Computed values

tetragonal Sr8AuP5 (I-4), neutral Sr monovacancy (V(Sr)) (site 1 of 2), periodic cell with 28 atoms by LDA+SOC -> total magnetization of the cell 0.085 Bohr magnetons, largest on-site spin moment 0.008 Bohr magnetons